Computed values

crystal & space group & case & theory & remark & average volume per atom [Å3/atom] \\
\hline
ordered LiZnAs$_{0.5}$P$_{0.5}$ & Cm & +2.4% axial strain in the [100] direction & PBEsol & - & 16 \\
TaNb$_{5}$Te$_{6}$ (tantalum niobium telluride) & P$\bar{6}$2m & - & MACE-MPA-0 (machine-learned potential) & doubtful: it relaxed to a cell whose proportions differ from the given one's by over 8% & 21 \\
CoSi (cobalt silicide) & Pnma & +1% axial strain in the [010] direction & LDA & - & 11 \\
ordered Si$_{0.5}$Ge$_{0.5}$ & Imm2 & pressurized to 0.5 GPa & PBEsol & - & 22 \\